1. wurtzite boron monophosphide: HSE06 hybrid DFT calculated bandgap 1.7 eV; vs observed: BP (zinc blende, F-43m): band gap 2.0 eV